Within SG4, Pt4Ag3Sn in I4/mmm (+1.2% biaxial strain in the (110) plane) (remark: doubtful: the k-mesh, or the interpolation on it, may be too coarse) is found to have a density of states within about 0.2 eV of the Fermi level of 0.356 states/eV per atom. FeIrAs in P6̄2m (constrained to the FeCoAs lattice) was studied in rSCAN, where its density of states within about 0.2 eV of the Fermi level equals 0.358 states/eV per atom, its spin polarisation near the Fermi level equals -60.66 % and its largest spin moment on one atom equals 2.308 μB. Within SOGGA11, L21 Ni₂CuSn is found to have a density of states within about 0.2 eV of the Fermi level of 0.643 states/eV per atom and a mean Fermi velocity of 5.371 10⁵ m/s. Pd₂AuCoSn₄ in P3̄m1 was studied in LAK, where its density of states within about 0.2 eV of the Fermi level equals 0.533 states/eV per atom.